{"formula": "MnGeO₄", "sg": "P4₂/m", "xc": "r²SCAN", "formation energy per atom [eV per atom]": -1.91}
{"formula": "Cr₂CN", "sg": "P6₃/mmc", "xc": "r²SCAN", "formation energy per atom [eV per atom]": -0.27}